Calculated properties

a learned potential, on slabs that it relaxed and DFT didn't predicts that monoclinic YO(OH) has a mean surface energy of the equilibrium shape, from slabs that a learned potential relaxed and DFT didn't of 0.72 J/m², a share of the equilibrium shape on its main form of face, from slabs that a learned potential relaxed and DFT didn't of 33 %, a flatness of the equilibrium shape, from slabs that a learned potential relaxed and DFT didn't of 1.8, an elongation of the equilibrium shape, from slabs that a learned potential relaxed and DFT didn't of 1.16 and a sphericity of the equilibrium shape, from slabs that a learned potential relaxed and DFT didn't of 0.84.
a learned potential, on slabs that it relaxed and DFT didn't predicts that K2CaTaAs3 (Pnma) has a mean surface energy of the equilibrium shape, from slabs that a learned potential relaxed and DFT didn't of 0.37 J/m², a share of the equilibrium shape on its main form of face, from slabs that a learned potential relaxed and DFT didn't of 39 %, a flatness of the equilibrium shape, from slabs that a learned potential relaxed and DFT didn't of 1.7, an elongation of the equilibrium shape, from slabs that a learned potential relaxed and DFT didn't of 1.74 and a sphericity of the equilibrium shape, from slabs that a learned potential relaxed and DFT didn't of 0.82.
a learned potential, on slabs that it relaxed and DFT didn't predicts that hexagonal NaMgBi (P-62m, No. 189) (face: (0 0 1)) has a mean surface energy of the equilibrium shape, from slabs that a learned potential relaxed and DFT didn't of 0.55 J/m², a share of the equilibrium shape on its main form of face, from slabs that a learned potential relaxed and DFT didn't of 42 %, a flatness of the equilibrium shape, from slabs that a learned potential relaxed and DFT didn't of 1.19, an elongation of the equilibrium shape, from slabs that a learned potential relaxed and DFT didn't of 1, a sphericity of the equilibrium shape, from slabs that a learned potential relaxed and DFT didn't of 0.96 and a share of the equilibrium shape on {001}, from slabs that a learned potential relaxed and DFT didn't of 2 %.
a learned potential, on slabs that it relaxed and DFT didn't predicts that cubic Bi3Sb5O12 (I-43m, No. 217) has a mean surface energy of the equilibrium shape, from slabs that a learned potential relaxed and DFT didn't of 0.54 J/m², a share of the equilibrium shape on its main form of face, from slabs that a learned potential relaxed and DFT didn't of 46 %, a flatness of the equilibrium shape, from slabs that a learned potential relaxed and DFT didn't of 1, an elongation of the equilibrium shape, from slabs that a learned potential relaxed and DFT didn't of 1 and a sphericity of the equilibrium shape, from slabs that a learned potential relaxed and DFT didn't of 0.95.
a learned potential, on slabs that it relaxed and DFT didn't gives hexagonal CsNb14P7S14 (P-6, No. 174) a mean surface energy of the equilibrium shape, from slabs that a learned potential relaxed and DFT didn't of 0.34 J/m², a share of the equilibrium shape on its main form of face, from slabs that a learned potential relaxed and DFT didn't of 80 %, a flatness of the equilibrium shape, from slabs that a learned potential relaxed and DFT didn't of 8.6, an elongation of the equilibrium shape, from slabs that a learned potential relaxed and DFT didn't of 1 and a sphericity of the equilibrium shape, from slabs that a learned potential relaxed and DFT didn't of 0.49.
a learned potential, on slabs that it relaxed and DFT didn't predicts that cubic Ti13O15 (Pm-3n, No. 223) has a mean surface energy of the equilibrium shape, from slabs that a learned potential relaxed and DFT didn't of 1.38 J/m², a share of the equilibrium shape on its main form of face, from slabs that a learned potential relaxed and DFT didn't of 100 %, a flatness of the equilibrium shape, from slabs that a learned potential relaxed and DFT didn't of 1, an elongation of the equilibrium shape, from slabs that a learned potential relaxed and DFT didn't of 1 and a sphericity of the equilibrium shape, from slabs that a learned potential relaxed and DFT didn't of 0.81.
a learned potential, on slabs that it relaxed and DFT didn't gives tetragonal MoFe4Sb4 (I4/m, No. 87) a mean surface energy of the equilibrium shape, from slabs that a learned potential relaxed and DFT didn't of 0.82 J/m², a share of the equilibrium shape on its main form of face, from slabs that a learned potential relaxed and DFT didn't of 66 %, a flatness of the equilibrium shape, from slabs that a learned potential relaxed and DFT didn't of 1, an elongation of the equilibrium shape, from slabs that a learned potential relaxed and DFT didn't of 1.83 and a sphericity of the equilibrium shape, from slabs that a learned potential relaxed and DFT didn't of 0.84.
a learned potential, on slabs that it relaxed and DFT didn't predicts that ximengite (BiPO4) has a mean surface energy of the equilibrium shape, from slabs that a learned potential relaxed and DFT didn't of 0.68 J/m², a share of the equilibrium shape on its main form of face, from slabs that a learned potential relaxed and DFT didn't of 48 %, a flatness of the equilibrium shape, from slabs that a learned potential relaxed and DFT didn't of 1, an elongation of the equilibrium shape, from slabs that a learned potential relaxed and DFT didn't of 1.22 and a sphericity of the equilibrium shape, from slabs that a learned potential relaxed and DFT didn't of 0.91.